DFT results

Calculations on the WHF2⁺ + H + 2e⁻ channel in electron ionization of gaseous WH2F2 with CCSD(T)//ωB97X-D3(BJ) (remark: not checked against measurements; a ground state's spin is unsure) yield a reaction threshold energy from thermochemistry at 0 K of 11.13 eV. With ωB97M-V/SMD//B3LYP-D4, we obtain for the first transition state in the aqueous cleavage of the Si-N bond of Si(OH)3-NH2 (a cluster model of silicon nitride) by H3PO4 with H3O⁺ (3 further explicit waters, etchant at 1 mol/L, its parts already together, associative path; at this point: Si-O forms) a Wiberg bond index of the Si–N bond to the leaving group of 0.51, a net atomic charge of the silicon centre from intrinsic atomic orbitals of 1.89 e, a leaving-nitrogen IAO charge of -0.78 e and a forming-bond Si–O Wiberg index of 0.21. With B3LYP-D4/C-PCM, we obtain for the second intermediate in the aqueous oxidation of the Si-Si bond of SiH2(OH)-SiH(SiH3)2 (a cluster model of silicon) by peracetic acid (3 further explicit waters, etchant at 1 mol/L, multistep oxidation; at this point: adduct) a Si-Si bond distance (bond to the leaving group) of 2.358 angstrom. Calculations on the P21/c monoclinic phase of HfO2 with Mg dopants at 3.12% of cation sites and charge-neutralizing O vacancies at 1.56% of sites (polar-phase (001) in-plane lattice, ε_∥ = +3%, this phase in its lowest-energy epitaxial orientation, single quasirandom Hf31MgO63 supercell) with r²SCAN+rVV10 yield a Mg effective coordination number of 5.7, a mean bond distance of Mg to its bonded neighbours of 2.126 angstrom, a Hf effective coordination number of 6.6, a mean bond distance of Hf to its bonded neighbours of 2.127 angstrom, an O effective coordination number of 3.4 and a mean bond distance of O to its bonded neighbours of 2.130 angstrom.